{"compound": "clean Mo(110)", "system": "surface Mo atom (bonded to 10 Mo, and to 2 Cl and W of the adsorbate; 0.3 Å above the adsorbate-free surface's top heavy atom; one of 2 alike) beside reacted WCl5 (split into ClW (on Mo) and 4 × Cl (on Mo)), adsorbate coverage of 0.89 per nm²", "method": "RPBE ΔSCF on r2SCAN+rVV10 geometries", "remark": "its lab check passed, but had no case like this; other products may be lower", "Mo 3d5/2 XPS peak position on a Fermi-referenced binding-energy scale calibrated with one measured line [eV]": 227.87, "molybdenum 3d5/2 core-electron binding energy shift (ΔCEBE) from the same level in the substrate [eV]": -0.02}